DFT results

At the r2SCAN+U level, F₇K₂Mn₂Rb (I4/mmm, No. 139) shows an electron mass m* in the basal (ab) plane of 0.52 m_0 and an electron effective mass along the c axis of 0.56 m_0.